First-principles data

r²SCAN predicts that Sc2As (Ccce) has a mass per unit volume of 4.37 g/cm3, a decomposition energy (negative if stable) of 124 meV atom⁻¹, a cohesive energy (E_coh) of 4.62 eV per atom and a DOS at EF of 0.62 per eV per atom.
the study of doping limits (r2SCAN+rVV10, against HSE06's band edges) gives In2HfTe4 (P-3m1) a p-type doping limit relative to the valence band maximum of -0.73 eV and an n-type doping limit below the conduction band minimum of -1.28 eV.
r2SCAN+rVV10 gives a (102) slab of ordered Hg0.5Zn0.5Se (I-42d) a surface formation energy of 0.42 J/m2.
the study of a defect (r2SCAN, against HSE06's band edges) gives a Ni atom occupying a Cu lattice site in AlMg2CuS4 (Pmn21) an E_f(defect) at EF = (EV + EC)/2 for the most favorable chemical potentials of 0.53 eV.
r2SCAN+U predicts that CoCrO4 (Cmcm) has a largest atomic magnetic moment of 2.58 μ_B, a net magnetization of 0.00 T and a magnetic energy difference ΔE = E_other − EFM (lowest-energy other order) of -6 meV per magnetic atom.
r2SCAN+rVV10 predicts that WONF (Pnma) has a formation energy from the elements of -1.61 eV per atom.
r²SCAN gives Al8CuY23O48 (P1) a rigidity modulus of 69 GPa and an elastic modulus (E) of 180 GPa.
r²SCAN predicts that SnGa3InTa12C8 (P3m1) has a rigidity modulus of 130 GPa and an elastic modulus (E) of 323 GPa.
r²SCAN gives La7O15 (Cm) a rigidity modulus of 39 GPa and an elastic modulus (E) of 103 GPa.
r2SCAN+rVV10 gives a (021) slab of TaIn6Ni12Te12 (P21/m) (no spin) a surface formation energy of 0.88 J/m2.
r²SCAN predicts that TiScN2 (R-3m) has a compression modulus of 254 GPa.
r²SCAN predicts that Sr2(SO4)2·H2O (P3121) (remark: with most of the surface rearranged) has a weighted surface energy γ̄ (Wulff shape) of 0.39 J/m2, a Wulff area fraction of the main facet family of 78 %, a particle flatness (Wulff model) of 1, an elongation of the equilibrium morphology of 2.06, a Wadell sphericity of the Wulff polyhedron of 0.82 and a 5 nm particle formation energy of -2.085 eV per atom.
r2SCAN+rVV10 predicts that CdI2-type zinc hydroxide has a formation energy from the elements of -1.29 eV per atom. In experiments on Zn(OH)2 (P212121), the formation enthalpy is -641.9 kJ/mol, or -1.331 eV/atom (single crystal, 298 K).
r²SCAN predicts that a (110) slab of Al2RhLi (Fm-3m) has a vacuum work function of 4.22 eV.
r2SCAN+rVV10 predicts that a (10-11) slab of AlTl4Br3Cl4 (P63) has a surface formation energy of 0.20 J/m2.
r²SCAN predicts that Y6CsSi8 (Immm) has a total magnetic moment per atom of 0.00 Bohr magnetons per atom.